orthorhombic Sr3PtSb2 (Pnma); r2SCAN+rVV10; bulk modulus 43 GPa
monoclinic YTiNbO6 (P21/c); DFT-r2SCAN; bulk modulus 165 GPa
monoclinic PbZrO4 (P2/c); DFT-r2SCAN; bulk modulus 150 GPa
cubic Zr4Co7Ga6 (Im-3m); DFT-r2SCAN; bulk modulus 138 GPa